Simulation summary

Q: What does r²SCAN give for Co4 Ni15 W1 (space group P4/mmm, no. 123)?
A: The W quadrupolar asymmetry parameter η_Q is 0.00.